Task: estimate the PBEsol+D3(BJ) result for the CsKO (001) surface [C2/m] (t_film = 20.3 Å).
Answer: calculated smallest direct gap 0.695 eV

Task: estimate the HLE17 result for the MgZnSe2 (100) surface [Pmn21] (t_film = 6.1 Å).
Answer: calculated smallest direct gap 3.203 eV

Q: What does HSE06 give for the NaCdAs (010) surface [Pnma] (t_film = 8.9 Å)?
A: The calculated smallest direct gap is 0.682 eV.

Task: estimate the HSE06 result for the Pb5SSe3Te (100) surface [I4mm] (t_film = 4.3 Å).
Answer: calculated smallest direct gap 2.212 eV